First-principles data

LaLiSb [I4/mmm, #139] by r²SCAN => magnetic moment 0.3 μB per atom
Os$_{4}$ThCsP$_{4}$ [P4/mmm, #123] by GGA-PBE => magnetic moment 0.0 μB per atom
Mn$_{2}$YSi$_{2}$ [I4/mmm, #139] by r²SCAN => magnetic moment 0.0 μB per atom
MgNaF$_{3}$ [Cmcm, #63] by r²SCAN => magnetic moment 0.0 μB per atom